Calculated properties

Formula  System  Theory  Remark  Result
the aqueous cleavage of the Ge-H bond of Ge(GeH3)(OH)2-H (a cluster model of germanium) by OH⁻  3 further explicit waters, etchant at 1 mol/L, associative path  r²SCAN-D4/SMD//B3LYP-D4  this method missed its lab check; the change with temperature is unreliable; ωB97M-V's barriers for Ge and SiGe are far above those from measured etch rates  log10 of the per-bond transition state theory rate in s⁻¹ at 80 °C in 1 M etchant -1.4
aqueous cleavage of the Si-H bond of Si(SiH3)3-H (a cluster model of silicon) by HF with H3O⁺  microsolvated by 3 additional H2O, c(preassociated etchant) = 1 mol/L, direct path without an adduct  ωB97M-V/C-PCM//B3LYP-D4  this method missed its lab check; the change with temperature is unreliable  lg(k/s⁻¹) per bond from Eyring theory at 80 °C and c(preassociated etchant) = 1 mol/L -7.7
the aqueous cleavage of the Si-C bond of Si(OH)2F-CH3 (a cluster model of a low-k organosilicate) by acid hydrolysis with H3O⁺  3 further explicit waters, etchant at 1 mol/L, associative path  DLPNO-CCSD(T)/CBS//B3LYP-D4 plus ωB97M-V/SMD solvation  this method missed its lab check; the change with temperature is unreliable; probably too high, as the hydronium must stay beside the bond  log10 of the per-bond transition state theory rate in s⁻¹ at 80 °C in 1 M etchant -18.8; log10 of the per-bond transition state theory rate in s⁻¹ at 160 °C in 1 M etchant -14.9
aqueous cleavage of the Hf-O bond of Hf(OH)3-OTi(OH)3 (a cluster model of doped or mixed HfO2) by H2O2 (keeping its O-O bond)  3 additional explicit H₂O, etchant at 1 mol L⁻¹, path starting with binding of the new group at the metal center  PBE0-D3(BJ)/SMD//B3LYP-D4  this method missed its lab check; the change with temperature is unreliable; the metal has fewer neighbors than in many solids, so may react far more easily than its film; the metal may hold too few waters; ωB97M-V's barriers on metals are below measured ones; forms with a further bridge, which can be much lower, were left out  log10 of the per-bond transition state theory rate in s⁻¹ at 80 °C in 1 M etchant 3.3
the aqueous oxidation of the In-As bond of InCl2(H2O)-AsH2 (a cluster model of InAs) by Br2  3 further explicit waters, etchant at 1 mol/L, one-step oxidation  PBE0-D3(BJ)/SMD//B3LYP-D4  this method missed its lab check; the change with temperature is unreliable; rough, as its top isn't a saddle; the metal has fewer neighbors than in many solids, so may react far more easily than its film; the metal may hold too few waters; ωB97M-V's barriers on metals are below measured ones  log10 of the per-bond transition state theory rate in s⁻¹ at 80 °C in 1 M etchant 10.0
Si–Si bond-breaking reaction in H2O solution between HF and an edge SiHF-Si unit of the H-saturated Si10 cage representing a silicon (100) facet  3 extra explicit H2O, [etchant] = 1 M, associative pathway  PBE0-D3(BJ)/SMD//B3LYP-D4  this method missed its lab check; the change with temperature is unreliable; B3LYP-D4 and ωB97M-V disagree, so the saddle may be misplaced  log10 of the per-bond transition state theory rate in s⁻¹ at 80 °C in 1 M etchant 0.1
aqueous cleavage of the Zn-O bond of Zn(OH)(H2O)2-OIn(OH)2(H2O) (a cluster model of an oxide of In, Ga, Zn or Sn, such as IGZO or ITO) by water  +3 explicit H2O, pure H2O, hydrolysis  PBE0-D3(BJ)/SMD//B3LYP-D4  this method missed its lab check; the change with temperature is unreliable; the metal has fewer neighbors than in many solids, so may react far more easily than its film; the metal may hold too few waters; ωB97M-V's barriers on metals are below measured ones; forms with a further bridge, which can be much lower, were left out  log10 of the Eyring rate constant per bond (s⁻¹) in pure water at 80 °C 6.7; log10 of the Eyring rate constant per bond (s⁻¹) in pure water at 160 °C 6.5
wet-etch step in which HF in water breaks the Si-N bond of the SiCN cluster model Si(OH)$_3$-NHCH$_3$  3 extra explicit H2O, [etchant] = 1 M, associative pathway  r²SCAN-D4/SMD//B3LYP-D4  this method missed its lab check; the change with temperature is unreliable; ωB97M-V's Si-N barriers are far below those from measured etch rates  log10 of the per-bond transition state theory rate in s⁻¹ at 80 °C in 1 M etchant 10.1
the aqueous cleavage of the Si-H bond of SiH(GeH3)2-H (a cluster model of SiGe) by HF  3 further explicit waters, etchant at 1 mol/L, associative path  r²SCAN-D4/SMD//B3LYP-D4  this method missed its lab check; the change with temperature is unreliable  log10 of the per-bond transition state theory rate in s⁻¹ at 80 °C in 1 M etchant 0.8
breaking of the silicon-silicon bond in SiH$_2$F-SiH$_3$ (a molecular model of silicon) by the F⁻ ion in water  3 extra explicit H2O, [etchant] = 1 M, associative pathway  ωB97M-V/C-PCM//B3LYP-D4  this method missed its lab check; the change with temperature is unreliable; rough, as its top isn't a saddle  log10 of the per-bond transition state theory rate in s⁻¹ at 80 °C in 1 M etchant 2.9
H$_2$SO$_4$-mediated Si–O bond hydrolysis in Si(OH)$_2$F–OSiH$_3$ (SiO$_2$ cluster model) in water  associative mechanism, 3 additional explicit waters, preformed etchant complex at 1 mol/L  r²SCAN-D4/SMD//B3LYP-D4  this method missed its lab check; the change with temperature is unreliable  lg(k/s⁻¹) per bond from Eyring theory at 80 °C and c(preassociated etchant) = 1 mol/L 2.0; lg(k/s⁻¹) per bond from Eyring theory at 160 °C and c(preassociated etchant) = 1 mol/L 2.0
GeH(OH)$_2$-GeH$_3$ + HF reaction in water (Ge-Ge cleavage, Ge cluster model)  3 extra explicit H2O, [etchant] = 1 M, associative pathway  LC-ωPBE-D3(BJ)/SMD//B3LYP-D4  this method missed its lab check; the change with temperature is unreliable; ωB97M-V's barriers for Ge and SiGe are far above those from measured etch rates  log10 of the per-bond transition state theory rate in s⁻¹ at 80 °C in 1 M etchant -12.4
Ga–O bond cleavage in Ga(OH)$_2$(H$_2$O)-OGa(OH)$_2$(H$_2$O) (Ga$_2$O$_3$ cluster model) by two HF molecules in aqueous solution  explicit solvation by 3 extra waters, 1 molar etchant in preassociated form, bond from metal to entering group formed first  PBE0-D3(BJ)/SMD//B3LYP-D4  this method missed its lab check; the change with temperature is unreliable; the metal has fewer neighbors than in many solids, so may react far more easily than its film; the metal may hold too few waters; ωB97M-V's barriers on metals are below measured ones; forms with a further bridge, which can be much lower, were left out  lg(k/s⁻¹) per bond from Eyring theory at 80 °C and c(preassociated etchant) = 1 mol/L 6.4
the aqueous cleavage of the Ge-H bond of GeH(SiH3)F-H (a cluster model of SiGe) by F⁻  3 further explicit waters, etchant at 1 mol/L, associative path  PBE0-D3(BJ)/SMD//B3LYP-D4  this method missed its lab check; the change with temperature is unreliable; ωB97M-V's barriers for Ge and SiGe are far above those from measured etch rates  log10 of the per-bond transition state theory rate in s⁻¹ at 80 °C in 1 M etchant -8.7
wet chemical oxidation of the Ge-Si bond in SiGe (cluster model GeH(SiH$_3$)$_2$-SiH$_3$) by aqueous H$_2$O$_2$  3 additional explicit water molecules, 1 M etchant, single-step oxidation  ωB97M-V/C-PCM//B3LYP-D4  this method missed its lab check; the change with temperature is unreliable; ωB97M-V's barriers for Ge and SiGe are far above those from measured etch rates  log10 of the per-bond transition state theory rate in s⁻¹ at 80 °C in 1 M etchant -9.4
hydrolysis of the Si–Ge bond in the SiGe cluster model Si(OH)$_3$-GeH$_3$ by H2O in aqueous solution  associative pathway in pure water, 3 extra explicit H2O  r²SCAN-D4/SMD//B3LYP-D4  this method missed its lab check; the change with temperature is unreliable; ωB97M-V's barriers for Ge and SiGe are far above those from measured etch rates  log10 of the Eyring rate constant per bond (s⁻¹) in pure water at 80 °C 1.1; log10 of the Eyring rate constant per bond (s⁻¹) in pure water at 160 °C 1.6
the aqueous cleavage of the Ge-H bond of GeH(GeH3)(OH)-H (a cluster model of germanium) by F⁻  3 further explicit waters, etchant at 1 mol/L, associative path  ωB97M-V/C-PCM//B3LYP-D4  this method missed its lab check; the change with temperature is unreliable; rough, as its top isn't a saddle; ωB97M-V's barriers for Ge and SiGe are far above those from measured etch rates  log10 of the per-bond transition state theory rate in s⁻¹ at 80 °C in 1 M etchant -9.5
the aqueous cleavage of the Sn-N bond of Sn(OH)3-NHSn(OH)3 (a cluster model of the oxidised surface of a nitride of Sn) by HCl  3 further explicit waters, etchant at 1 mol/L, its parts already together, a path on which the metal first binds the new group  r²SCAN-D4/SMD//B3LYP-D4  this method missed its lab check; the change with temperature is unreliable; the metal has fewer neighbors than in many solids, so may react far more easily than its film; the metal may hold too few waters; ωB97M-V's barriers on metals are below measured ones; forms with a further bridge, which can be much lower, were left out  lg(k/s⁻¹) per bond from Eyring theory at 80 °C and c(preassociated etchant) = 1 mol/L 4.8
aqueous Ge-Ge bond oxidation with H$_2$O$_2$ as the oxidant in the GeH(GeH$_3$)(SiH$_3$)-GeH$_3$ cluster used to model SiGe  3 additional explicit water molecules, 1 M etchant, single-step oxidation  r²SCAN-D4/SMD//B3LYP-D4  this method missed its lab check; the change with temperature is unreliable; B3LYP-D4 and ωB97M-V disagree, so the saddle may be misplaced; ωB97M-V's barriers for Ge and SiGe are far above those from measured etch rates  log10 of the per-bond transition state theory rate in s⁻¹ at 80 °C in 1 M etchant -5.6
aqueous-phase reaction of H$_2$F$_3$⁻ with Si(SiH$_3$)F$_2$-SiH$_3$ (Si cluster model) that breaks the Si-Si bond  3 extra explicit H2O, [etchant] = 1 M, associative pathway  LC-ωPBE-D3(BJ)/SMD//B3LYP-D4  this method missed its lab check; the change with temperature is unreliable; rough, as its top isn't a saddle  log10 of the per-bond transition state theory rate in s⁻¹ at 80 °C in 1 M etchant -1.4
As-doped oxide etching by HF(aq) (cluster SiF$_3$-OAs(OH)$_2$, Si-O bond broken)  3 extra explicit H2O, [etchant] = 1 M, associative pathway  LC-ωPBE-D3(BJ)/SMD//B3LYP-D4  this method missed its lab check; the change with temperature is unreliable  log10 of the per-bond transition state theory rate in s⁻¹ at 80 °C in 1 M etchant 4.5
wet-etch step in which HF in water breaks the Si-O bond of the SiO$_2$ cluster model SiF$_3$-OSiH$_3$  3 extra explicit H2O, [etchant] = 1 M, associative pathway  LC-ωPBE-D3(BJ)/SMD//B3LYP-D4  this method missed its lab check; the change with temperature is unreliable  log10 of the per-bond transition state theory rate in s⁻¹ at 80 °C in 1 M etchant 5.8
rupture of the Si–N bond of Si(OH)$_3$-NHSiH$_3$ (a molecular model of silicon nitride) by the OH⁻ anion together with the N(CH$_3$)$_4$⁺ cation in water  associative mechanism, 3 additional explicit waters, preformed etchant complex at 1 mol/L  PBE0-D3(BJ)/SMD//B3LYP-D4  this method missed its lab check; the change with temperature is unreliable; ωB97M-V's Si-N barriers are far below those from measured etch rates  lg(k/s⁻¹) per bond from Eyring theory at 80 °C and c(preassociated etchant) = 1 mol/L 3.3
H$_2$SO$_4$-assisted hydrolysis of the Si–N bond in the silicon nitride cluster model Si(OH)$_3$-NHSiH$_3$ in aqueous solution  associative mechanism, 3 additional explicit waters, preformed etchant complex at 1 mol/L  r²SCAN-D4/SMD//B3LYP-D4  this method missed its lab check; the change with temperature is unreliable; ωB97M-V's Si-N barriers are far below those from measured etch rates  lg(k/s⁻¹) per bond from Eyring theory at 80 °C and c(preassociated etchant) = 1 mol/L 8.2; lg(k/s⁻¹) per bond from Eyring theory at 160 °C and c(preassociated etchant) = 1 mol/L 7.2